Simulation summary

DFT (r2SCAN) predicts that near-interfacial V_O in an amorphous La2O3/SiO2 bilayer, both layers amorphous (6.1 Å deep in the a-La2O3 layer measured from interface 1, bonded to 4 La) (remark: one site in one model; shallow levels aren't counted; a nearby site is lower; a lower state of another sort isn't counted; includes a wider rearrangement of the stack; a lower structure may be missing) has a stable charge with the Fermi level at the VBM of amorphous La2O3 of 2 e and a stable charge with the Fermi level at the CBM of amorphous La2O3 of -1 e.